{"compound": "GaVTiC", "space_group": "P63mc, no. 186", "method": "DFT (r2SCAN)", "r2SCAN full-QHA average linear CTE at 300 K [ppm/°C]": 8.2, "absolute ratio of negative- to positive-Grüneisen mode contributions to thermal expansion at 300 K, calculated with r²SCAN [%]": 0.00, "r²SCAN coefficient of thermal expansion along the direction of lowest expansion at 300 K [ppm/°C]": 5.2, "maximum coefficient of linear thermal expansion in any direction at 300 K (r2SCAN) [ppm/°C]": 9.2}
{"compound": "Ga2MoTi3", "space_group": "P-3m1, no. 164", "method": "DFT (r2SCAN)", "r2SCAN full-QHA average linear CTE at 300 K [ppm/°C]": 8.6, "absolute ratio of negative- to positive-Grüneisen mode contributions to thermal expansion at 300 K, calculated with r²SCAN [%]": 0.00}